First-principles data

thermal ALD of TaN on N-terminated ε-TaN(10-11) from TaF5, then (CH3)3CNH2 (doses: 10 Pa for 2 s then 100 Pa for 10 s, with 5 s purges) was studied in a mean-field microkinetic model on r2SCAN+rVV10//rev-vdW-DF2 (worse than guessing on published processes) (remark: this model missed its lab check; the model lacks some of a nitride's states, so a lack of growth may be false; no growth of TaN, with solid C favoured; that may be false, as this functional puts deposition too far uphill), where its net N growth per cycle at 200 °C equals 0.00 atoms/nm², its net Ta growth per cycle at 200 °C equals 0.00 atoms/nm², its net N growth per cycle at 400 °C equals 0.00 atoms/nm² and its net Ta growth per cycle at 400 °C equals 0.00 atoms/nm².